[SevenNet-0 (machine-learned potential)] CaNbIr2Al (I-4m2, #119): lowest zone-centre optic mode frequency (negative when imaginary) = 89.84 cm-1
[MACE-MPA-0 (machine-learned potential)] SrZrPd2 (P4/mmm): lowest zone-centre optic mode frequency (negative when imaginary) = 69.97 cm-1
[PET-MAD-S 1.6+D3(BJ) (machine-learned potential)] SrBiSe2F (P4/nmm, #129): lowest zone-centre optic mode frequency (negative when imaginary) = 24.50 cm-1
[DFT-PBEsol] CrZn4 (I4/m, #87): lowest zone-centre optic mode frequency (negative when imaginary) = 105.8 cm-1
[PET-OMAD-S (machine-learned potential)] TaNbIn (I4mm, #107): lowest zone-centre optic mode frequency (negative when imaginary) = 138.7 cm-1
[PET-OMAD-S (machine-learned potential)] Li4CuNBr2 (Immm, #71): lowest zone-centre optic mode frequency (negative when imaginary) = 77.28 cm-1
[PET-OMAD-S (machine-learned potential)] MgHfAs2 (R3m, #160): lowest zone-centre optic mode frequency (negative when imaginary) = 115.0 cm-1
[PET-OMat-S (machine-learned potential)] Mo4InGeC2 (P-6m2, #187): lowest zone-centre optic mode frequency (negative when imaginary) = 72.83 cm-1
[PET-MAD-S 1.6 (machine-learned potential)] La6ZnGa5 (Immm): lowest zone-centre optic mode frequency (negative when imaginary) = -35.75 cm-1
[DFT-PBEsol] NbIrCo (P63/mmc, #194): lowest zone-centre optic mode frequency (negative when imaginary) = 110.0 cm-1
[PET-MAD-S 1.6 (machine-learned potential)] CsZnBr3 (C2/m): lowest zone-centre optic mode frequency (negative when imaginary) = 21.84 cm-1
[DFT-PBEsol] SrAg2Te2 (P-3m1, #164): lowest zone-centre optic mode frequency (negative when imaginary) = 31.43 cm-1
[MACE-MPA-0 (machine-learned potential)] MnAlSi (P4/nmm, #129): lowest zone-centre optic mode frequency (negative when imaginary) = 160.0 cm-1
[PET-MAD-S 1.6 (machine-learned potential)] Sr4Ca3Au2 (C2/m, #12): lowest zone-centre optic mode frequency (negative when imaginary) = 36.09 cm-1
[PET-OMat-S (machine-learned potential)] WCo2Ni (I4/mmm, #139): lowest zone-centre optic mode frequency (negative when imaginary) = 147.4 cm-1
[PET-OMat-S (machine-learned potential)] ZrTa5Mo6 (Immm, #71): lowest zone-centre optic mode frequency (negative when imaginary) = 104.5 cm-1